First-principles data

Within GGA-PBEsol, BiSF [P4/nmm, no. 129] (on the lattice of YSF) is found to have a calculated Eg (direct) of 1.490 eV.